crystal, system, method, remark, Ns↑ − Ns↓ in the atom's PAW sphere [electrons], np↑ − np↓ within the atomic PAW sphere [electrons], d contribution to the atomic spin moment inside the PAW sphere [electrons]
a-InGaZnO₄ cooled at a rate of 270 × 10¹² K/s, "In atom (neighbours O at 2.13, 2.14, 2.15, 2.17, 2.23 and 2.51 Å; nearest metal Zn at 2.99 Å; 3.74 Å from the defect) at an O vacancy (charge +1; the missing O was bonded to 2 In, 1 Ga and 1 Zn; nearest metals Ga at 1.9 Å, Zn at 2.0 Å, In at 2.2 Å, In at 2.3 Å and Ga at 3.7 Å)", HSE06 on r²SCAN geometries, a learned potential made the glass; it may ionize in a larger cell; this form is never the stable one in HSE06, 0.007, 0.001, 0.000